Compound & Symmetry & Case & Theory & Remark & Result \\
\hline
Ga3 Pd1 (100) & Cmcm & film thickness 6.8 Å & r2SCAN+SOC & - & electron work function 4.18 eV \\
Al4GeSiO10 & Amm2 & - & optB88-vdW & - & calculated widest band gap in the vicinity of the Fermi level 4.594 eV; calculated HOMO-LUMO energy gap ΔEHL 4.594 eV \\
Co5 Cu2 & C2/m & - & r²SCAN & - & electronic DOS in a window of about ±0.4 eV centered on the Fermi energy 0.723 states/eV per atom; electron spin polarization in an energy window around EF -62.84 %; largest local magnetic moment (spin contribution) 1.925 μ_B \\
Ba1 O4 Sc2 & Cmcm & F(O) (next to 3 Sc), 1-in-24 replacement & r²SCAN & - & calculated widest band gap in the vicinity of the Fermi level 3.085 eV; calculated HOMO-LUMO energy gap ΔEHL 0.000 eV \\
TiHf8 & P6/mmm & - & HSE & - & electronic DOS in a window of about ±0.4 eV centered on the Fermi energy 0.650 states/eV per atom \\
Cd4ZnS5 & R3m & - & HSE & - & calculated lowest direct band-gap energy E_dir 2.187 eV \\
θ-CuGa₂ & P4/mmm & Zn(Cu), 1-in-8 replacement & MACE-MPA-0 (machine-learned potential) & - & substitution energy 0.35 eV \\
Ge1 Hf1 Mg2 O6 & R3 & - & HSE & doubtful & hole effective mass mh* harmonically averaged over directions 1.585 m₀ \\
M'-GdTaO₄ & - & Cr(Ta), 1-in-4 replacement & HSE & doubtful & calculated widest band gap in the vicinity of the Fermi level 2.413 eV \\
As1 Pd1 Rh1 (101̄0) & P6̄2m & film thickness 22.3 Å & mBEEF & - & electron work function 4.69 eV \\
chalcopyrite CdSiAs₂ & - & - & SevenNet-l3i5 (machine-learned potential) & - & G_Hill 19.70 GPa; E_VRH 53.02 GPa; C11 77.81 GPa; C12 50.00 GPa; C13 48.55 GPa; C33 67.05 GPa \\
Hg2 I4 Rb2 Sn1 & I4/mmm & - & GGA-PBEsol & - & volume per atom 38.2 Å3/atom \\